First-principles data

We ran HSEsol on cubic perovskite CsCaCl3 (space group Pm-3m) ((110) biaxial strain, ε = +3%) and found that its calculated energy band gap is 6.3 eV.

When AlB3N2P2 (space group Pmm2) is calculated with DFT-PBEsol (remark: doubtful: it includes the strain energy of another functional's geometry), the ΔHf is 0.1 eV/atom.

When ScBiAl2O6 (space group R3) ((0001) biaxial strain, ε = +2%) is calculated with DFT-PBE, the calculated Eg (direct) is 2.945 eV.

We ran PET-OMAD-S+D3(BJ) (machine-learned potential) on Cs2Sn2Cl3I3 (space group Pmmm) and found that its B0 is 22 GPa.

We ran DFT-PBE on matlockite (PbFCl) (at p = 4 GPa) and found that its conduction-band effective mass is 0.40 m_e.

When a sheet of PbSn3O4 is calculated with HSE06@PBE (remark: doubtful), the ionization potential is 5.3 eV.

We ran DFT-PBEsol on HgAl2Te4 (space group I-4) and found that its ρ_calc is 5.749 g/cc, its nearest-neighbor distance averaged over all atoms is 2.662 Å, its cell parameter a is 6.124 Å, its unit-cell edge length c is 11.78 Å and its mean distance between the aluminum site and the 4 closest atoms is 2.638 Å. Experimentally, it has a density of 5.81 g/cm³ (defect chalcopyrite (uncertain)) and a = 6.004, c = 12.11 Å (defect chalcopyrite, 298 K, structure assignment marked uncertain).

We ran DFT (LDA) on PdAgCuBi (space group P3m1) (on the lattice of PdAgCuIn) (remark: doubtful) and found that its mean Fermi velocity ⟨vF⟩ is 7.779 10⁵ m/s.

When RbInZr2O6 (space group I-42m) (at p = 2 GPa) is calculated with DFT-PBE, the atomic volume is 14 Å^3/atom.

We ran DFT-PBEsol on RbKAl2H8 (space group Cmmm) and found that its ρ_calc is 2.181 g/cc, its nearest-neighbor distance averaged over all atoms is 1.897 Å, its cell parameter a is 7.103 Å, its cell length b is 7.132 Å, its unit-cell edge length c is 5.608 Å and its mean first-shell distance ⟨R⟩ for the H site is 1.758 Å.

When MnFe2Pd4Ni5 (space group Pmm2) is calculated with MACE-MPA-0 (machine-learned potential), the Voigt–Reuss–Hill shear modulus is 81.24 GPa, the Young's modulus E in the Hill approximation is 210.8 GPa, the ν (Hill average) is 0.297, the longitudinal sound velocity vl (polycrystalline) is 5.467 km s⁻¹, the polycrystalline transverse sound velocity is 2.936 km s⁻¹ and the ΘD (elastic) is 415.0 K.

When RbTlO (space group P4/nmm) is calculated with DFT-r2SCAN, the harmonic mean of the directional hole effective masses is 1.064 m_e.